Calculated properties

formula	space group	method	remark	E_form [eV per atom]	experimental value
CuNiAuZn	No. 216	PET-OMat-S (machine-learned potential)	-	-0.07	-
Mn3IrN	No. 115	MACE-MPA-0 (machine-learned potential)	doubtful	-0.29	-
AgCo	P3m1	vdW-DF-cx	doubtful: it includes the strain energy of another functional's geometry	0.28	-
Hg2PbSnS4	No. 65	r²SCAN	-	-0.32	-
LiAu3	No. 139	SevenNet-l3i5 (machine-learned potential)	-	-0.36	-
Pt2Ni2GeSi3	Pm	GGA-PBE	doubtful: it includes the strain energy of another functional's geometry	-0.49	-
ordered Sn2.5Ge0.5C2	No. 44	PET-OMat-S (machine-learned potential)	-	0.72	-
cinnabar-type mercury(II) telluride	-	GGA-PBE	-	-0.11	HgTe (F-43m): formation enthalpy -7.6 kcal/mol (298 K)